Simulation summary

| compound | symmetry | system | method | remark | isotropic hyperfine interaction with the ²⁹Si nucleus [MHz] | b(²⁹Si) (A∥ = a + 2b) [MHz] |
|---|---|---|---|---|---|---|
| 4H-SiC | P63mc | O on C's site next to Ti on Si's site, 4H polytype, charge +1, spin 1/2, on the hexagonal site of C and the quasi-cubic site of Si, about Cs symmetry, nucleus: Si with 4 C at 1.86 to 1.91 Å, 3.24 Å from the atom with the most spin | r2SCAN on HSE06 geometries | the isotropic part lacks core polarization | -46.7 | -1.77 |